compound & symmetry & system & theory & remark & electron effective mass [m₀] & measured \\
\hline
chalcopyrite CdSnP$_2$ & - & under +1.8% shear between [110] and [001] & HSE06 & - & 0.08 & unstrained CdSnP2 (I-42d): electron mass = 0.035 m_e (density-of-states) \\
InSiO$_3$ & P-31m, trigonal & - & r2SCAN & - & 0.35 & - \\
Li$_2$InGaSe$_4$ & I-42m, tetragonal & - & LDA & - & 0.10 & - \\
GaAlP$_2$ & R3m, rhombohedral & same cell size and shape as GaAlAs$_2$ & r2SCAN & - & 0.13 & - \\
Li3NbO4 & I-42m & - & PBEsol & - & 2.47 & - \\
MgCdS$_2$ & P-4m2, tetragonal & - & LDA & - & 0.20 & - \\
SnSi$_3$S$_8$ & C2, monoclinic & - & N12 & - & 0.68 & - \\
Rb$_2$GeBr$_3$Cl$_2$I & P1, triclinic & - & rMGGAC & - & 0.65 & - \\
C$_8$H$_9$NOS & P-1, triclinic & at 3 GPa & rVV10 & doubtful & 2.66 & - \\
S2As2O9 & P21/c & at 2 GPa & LMBJ & doubtful: the result may have an error that comes from the set-up or the analysis & 2.27 & - \\
Ag$_3$AuCd$_2$O$_8$ & P-1, triclinic & (010)-plane biaxial strain: -2.4% & r2SCAN & doubtful & 2.76 & - \\
Hg$_2$SnGeP$_4$ & I-4, tetragonal & - & TASK & - & 0.06 & - \\
spinel Si$_3$N$_4$ & - & uniaxial ε_[110] = +1.6%, ε$_⊥$ = 0 & HSE06 & - & 0.37 & Si3N4 (amorphous): electron mass = 0.5 m_e (film, approximate value) \\
SiO$_2$ & Cc, monoclinic & (001)-plane biaxial strain: +1.5% & HSE06 & - & 0.58 & SiO2 (amorphous): electron mass = 0.5 m_e (film, tunnelling effective mass, thermally grown thin oxide, Fowler-Nordheim tunnelling) \\
Mg$_2$BeCd$_3$S$_6$ & P3m1, trigonal & - & HSE06 & - & 0.26 & - \\
Al5PSb4 & I-4 & at 1.5 GPa & HSE06 & doubtful & 0.33 & - \\
Sn$_3$Br$_4$I$_2$ & P-3m1, trigonal & (0001)-plane biaxial strain: +1% & LDA & - & 0.54 & - \\
LiLa$_2$AgO$_2$S$_2$ & P-4m2, tetragonal & - & PBEsol+U & - & 0.38 & - \\
Cs$_2$Ge$_2$Se$_5$ & P2$_1$/c, monoclinic & - & PBEsol & - & 0.42 & - \\
C4H8N2O2Se & P-1 & +1% biaxial strain in the (010) plane & r2SCAN+D3(BJ)-ATM & doubtful & 3.63 & - \\
rhombohedral LaAlO$_3$ & R-3c, rhombohedral & under +3.6% shear between [1-100] and [11-20] & r2SCAN & - & 0.65 & - \\
Rb6Fe2O5 & Cm & - & PBEsol & - & 0.88 & - \\
Al4SnGeTe2 & I-4 & -2.4% uniaxial strain along [110] & PBEsol & doubtful & 0.17 & - \\
Pb2SnZnSe4 & Pm & - & PBEsol & - & 0.44 & - \\
Mg4In2AsPN8 & Pm & - & r2SCAN & - & 0.25 & - \\
Sc$_2$Al$_3$P$_3$S$_3$ & Pmm2, orthorhombic & - & AM05 & - & 1.25 & - \\
Ga$_2$AlAs$_2$P & P3m1, trigonal & - & GAM & - & 0.10 & - \\
NaYCo4O8 & F-43m & -3% biaxial strain in the (001) plane & r2SCAN & doubtful & 1.26 & - \\
BaSrCa2P2O & I4mm & - & PBEsol & - & 0.21 & - \\
GeBr$_4$ & C2/c, monoclinic & at 8 GPa & revTPSS & - & 0.99 & - \\
Lu$_2$ScAlO$_6$ & C2/m, monoclinic & - & rev-vdW-DF2 & - & 0.57 & - \\
C6H4F4Cl2N2 & P-1 & - & LDA & doubtful & 5.46 & - \\